{"compound": "A-type La2O3", "system": "O–H defect pair (O_i–H_i), charge -1, at a 6-fold site of O, C2h symmetry, atom: the defect's H, with 2 O and 6 La as neighbours", "method": "DFT (r2SCAN)", "remark": "the structure may be metastable in r2SCAN", "distance H···O (to the nearest acceptor that the O-H faces) [Å]": 1.16, "distance O···O (to the nearest acceptor that the O-H faces) [Å]": 2.33, "angle O-H···O (to the nearest acceptor that the O-H faces) [degrees]": 180}
{"compound": "single-layer TaOCl2 with the NbOI2-type structure", "system": "relaxed from a polar initial structure", "method": "r2SCAN+rVV10", "remark": "not checked against measurements; it has no polar well", "thickness between its outer atomic planes [Å]": 3.93}